r²SCAN gives Hf6Ru3Au4Sn7 [R3] a ρ_calc of 10.97 g/cc, a signed distance to the hull of all other phases (positive above) of 63 meV/atom, a cohesive energy of 5.12 eV atom⁻¹ and a D(EF) of 0.60 per eV per atom.